First-principles data

Ta4MoRuC2N4 (Cm) ((001)-plane biaxial strain: +1%) was studied in MACE-MPA-0 (machine-learned potential) (remark: doubtful: it relaxed to a cell whose proportions differ from the given one's by over 8%), where its strain energy per atom equals 1.480 meV/atom and its average of the two in-plane principal stresses (tension taken as positive) equals 2.043 GPa.